Computed values

We ran r2SCAN on an O atom (bonded to 1 In, 2 Ga and 1 Zn; 3.51 Å from the defect) at an O vacancy (charge 0; the missing O was bonded to 2 In and 1 Ga; nearest metals In at 1.5 Å, Ga at 1.7 Å, In at 2.5 Å, Zn at 3.2 Å and In at 3.5 Å) in low-density non-crystalline InGaZnO$_{4}$ (mass density 5.53 g/cm³) (remark: not checked against measurements; a learned potential made the glass; with the core hole its sign may differ) and found that its initial-state oxygen 1s core-electron binding energy minus its mean value in the film without defects is 0.43 eV and its initial-state contribution to the O 1s binding energy shift, referenced to the same atom with no defect present is 0.07 eV.